DFT results

| crystal | symmetry | case | theory | remark | log10 of the solubility in N atoms per host atom (100 °C) | log10 of the solubility in N atoms per host atom (400 °C) | log10 of the solubility in N atoms per host atom (800 °C) |
|---|---|---|---|---|---|---|---|
| W | Im-3m | N trapped at a vacancy, vacancies in thermal equilibrium, N2 partial pressure of 1 bar, neglecting compound formation | RPBE on rescaled r2SCAN geometries | not checked against measurements | -38.5 | -23.0 | -15.7 |